crystal	space group	theory	net magnetic moment μ [Bohr magnetons per atom]
triclinic C11H15CuN3O5	No. 2	r2SCAN+rVV10	0.0